Simulation summary

Compound, Case, Method, Remark, Result
substitutional Sb on one Si site 6.1 Å below the Si-terminated CoSi2(111) surface, -, rev-vdW-DF2, this method missed its lab check on pure metals; the thin clean slab is slightly more stable with its upper planes slid, "reaction energy of Sb-for-Si substitution by SbH3 gas, with 3/2 H2(g) and solid Si as by-products 0.24 eV"
substitutional N impurity at a lattice site 2.2 Å beneath the (111) surface of Rh, N shifts off the site during geometry optimization, BEEF-vdW on rescaled rev-vdW-DF2 geometries, the same calculation in rev-vdW-DF2 missed its lab check on pure metals, "reaction energy of N-for-Rh substitution by NH3 gas, with 3/2 H2(g) and solid Rh as by-products 3.07 eV; segregation energy relative to the equivalent site 4.3 Å below the surface (negative if this site is favored) -0.67 eV"
"Ru_Ni in NiSi(111) (Ni/Si-terminated, site depth 0.5 Å)", "crystal axes b, a, c in order of increasing length", RPBE on rescaled rev-vdW-DF2 geometries, the same calculation in rev-vdW-DF2 missed its lab check on pure metals, "Ru_Ni defect formation energy (μ_Ru from solid Ru, μ_Ni from ferromagnetic bulk Ni) 0.26 eV; segregation energy relative to the equivalent site 4.0 Å below the surface (negative if this site is favored) 0.26 eV"
Si in place of one Ir atom 0.7 Å below the stepped Ir(211) surface, -, RPBE on rescaled rev-vdW-DF2 geometries, the same calculation in rev-vdW-DF2 missed its lab check on pure metals, substitution energy of Si for Ir relative to bulk Si and bulk Ir -1.37 eV; segregation energy relative to the equivalent site 4.6 Å below the surface (negative if this site is favored) -1.13 eV
Al in place of one Mo atom 5.2 Å below the Mo(111) surface, -, rev-vdW-DF2, this method missed its lab check on pure metals, substitution energy of Al for Mo relative to bulk Al and bulk Mo -0.08 eV
Si in place of one Ru atom 4.4 Å below the Ru(10-11) surface, -, BEEF-vdW on rescaled rev-vdW-DF2 geometries, the same calculation in rev-vdW-DF2 missed its lab check on pure metals, substitution energy of Si for Ru relative to bulk Si and bulk Ru -0.43 eV
Al-terminated RuAl(100) with one Ru atom 4.3 Å below the surface replaced by Sb, -, BEEF-vdW on rescaled rev-vdW-DF2 geometries, the same calculation in rev-vdW-DF2 missed its lab check on pure metals, "reaction energy of Sb-for-Ru substitution by SbH3 gas, with 3/2 H2(g) and solid Ru as by-products 0.33 eV"
Ag on Ta's site in amorphous Ta40W35Si25, mean over sites, RPBE on r2SCAN geometries, not checked against measurements; a learned potential made the glass; only 2 sites gave a value, substitutional formation energy referenced to bulk Ag and bulk Ta 1.72 eV
one Hf atom filling a single Ti vacancy 1.0 Å beneath the Si-terminated (111) facet of TiSi2 (C54), axis convention a < b < c, RPBE on rescaled rev-vdW-DF2 geometries, the same calculation in rev-vdW-DF2 missed its lab check on pure metals; the clean surface is partly reconstructed, substitution energy of Hf for Ti relative to bulk Hf and bulk Ti 0.24 eV; segregation energy relative to the equivalent site 4.7 Å below the surface (negative if this site is favored) -0.11 eV
Si-terminated Mo3Si(110) with one Mo atom 1.5 Å below the surface replaced by Al, -, rev-vdW-DF2, this method missed its lab check on pure metals, substitution energy of Al for Mo relative to bulk Al and bulk Mo 0.53 eV; segregation energy relative to the equivalent site 4.1 Å below the surface (negative if this site is favored) -0.21 eV
Ag in place of one Nb atom 0.7 Å below the Si-terminated NbSi2(10-12) surface, -, RPBE on rescaled rev-vdW-DF2 geometries, the same calculation in rev-vdW-DF2 missed its lab check on pure metals; a host atom moved far off its site, substitution energy of Ag for Nb relative to bulk Ag and bulk Nb 1.87 eV; segregation energy relative to the equivalent site 4.1 Å below the surface (negative if this site is favored) -1.68 eV
substitutional P impurity at a lattice site 4.7 Å beneath the (111) surface of Al, -, BEEF-vdW on rescaled rev-vdW-DF2 geometries, the same calculation in rev-vdW-DF2 missed its lab check on pure metals, "reaction energy of P-for-Al substitution by PH3 gas, with 3/2 H2(g) and solid Al as by-products 0.37 eV"